Calculated properties

r2SCAN+D3(BJ) gives a 2D form of CuGeO3 in C2/m (1 layer) (remark: not the ground state) a largest spin moment on one atom of 0.689 μB. DFT-PBEsol predicts that an antimony-on-aluminum substitution in B2 NiAl in Pm-3m (1 in 16) has a density of states within about 0.4 eV of the Fermi level of 0.411 states/eV per atom. DFT-PBEsol predicts that a neutral I vacancy (next to 2 I and 1 Sr) in SrI4 in P-1 (30-atom cell) has a mean outward shift of the defect site's first shell of neighbours of -0.646 Å and a largest shift of a host atom of 1.525 Å. DFT-r2SCAN predicts that a copper-on-chromium substitution in Ta2MoCrN4 in P-6m2 (1 in 4) has a lattice constant a of 2.902 Å, a lattice constant c of 11.25 Å, a mean distance from the doped site to its 6 nearest neighbours of 2.228 Å and a change in volume per atom of 3.705 %. DFT-HSE06 gives the (110) surface of Ti2WAl in P4/mmm (11.4 Å film) a calculated band gap of 0.00 eV. PET-MAD-S 1.6 (machine-learned potential) predicts that Mg3CdSe4 in P-43m has an energy of mixing from CdSe and MgSe in the F-43m structure of 0.517 meV/atom. HISS gives a (100) surface slab of Ca2Cu2Ga (about 8 Å thick, with Mg for the outermost Ca) a work function of 4.21 eV. PET-OMat-S (machine-learned potential) predicts that a neutral carbon-on-nitrogen antisite (next to 2 Hf and 4 Nb) in HfNb3C2N2 in Cm (32-atom cell, from the pure elements) has a defect formation energy of 1.51 eV. r2SCAN+rVV10 gives a sheet of HgSe in Pnma (2 layers) a calculated band gap of 0.87 eV. In the lab, bulk HgSe (F-43m) shows a band gap of 0.0 eV (zero-gap material). PBEsol+U predicts that Ba2Cu3AuP8 in C2 (remark: doubtful: it includes the strain energy of another functional's geometry) has an energy of mixing from BaAu2P4 and BaCu2P4 in the Fddd structure of -0.368 meV/atom. DFT-HSE06 predicts that a mercury-on-gallium substitution (site 2 of 2) in VGa3 in I4/mmm (1 in 27) has a substitution energy of 1.28 eV. DFT-HSE06 gives a rhodium-on-tin substitution in chalcopyrite CdSnAs2 (1 in 8) (remark: doubtful: it includes the strain energy of another functional's geometry) a substitution energy of 1.19 eV. r2SCAN+rVV10 predicts that a germanium-on-thallium substitution in LaPdTl in P31m (1 in 9) has a density of states within about 0.4 eV of the Fermi level of 0.570 states/eV per atom. DFT-HSE06 predicts that InSb3Se6(010) surface in P21/m (8.2 Å film) has a calculated smallest direct gap of 1.688 eV. DFT-PBEsol gives MgSc2Co in P4/mmm a net moment of 0.13 μB per atom. DFT-r2SCAN gives Ca8SnPbO10 in P4 a mean electron mass of 0.79 electron masses.